{"formula": "interstitial C near the interface of SiO2 on 4H-SiC(1-100)", "case": "1.0 Å into the amorphous SiO2 from interface 1, bonded to 1 C + 1 O at charge +2, bonded to 1 O at charge -2", "xc": "HSE06", "remark": "one site in one model; one charge is only metastable; includes a wider rearrangement of the stack; its rebonding leaves an atom further out short of a bond; this method missed its lab check; includes rebonding", "ε_vert(+2 → +1) − E_VBM of 4H-SiC [eV]": 2.99, "relaxation energy after the vertical transition from charge +2 to +1 [eV]": 3.17, "total mass-weighted displacement, +2/+1 [amu^½ Å]": 4.9}